First-principles data

bare Ru(0001) surface, surface Ru atom (bonded to 9 Ru, and to Sn of the adsorbate; level with the adsorbate-free surface's top heavy atom; one of 2 alike) beside intact adsorbed Sn(NMe2)4, θ = 0.99 nm⁻² by r²SCAN ΔSCF on r²SCAN+rVV10 geometries (remark: its lab check passed, but had no case like this; partly dissociated, with a bond stretched by over 18%; at best metastable, as a reacted form is lower) => E_B(Ru 3d5/2) (E_F = 0, calibrated to one experimental line) 279.54 eV, ΔE_B(Ru 3d5/2) relative to the substrate line -0.45 eV, initial-state part of BE(Ru 3d5/2) − BE(substrate Ru 3d5/2) -0.41 eV, Ru 3d5/2 final-state shift vs. the substrate line -0.04 eV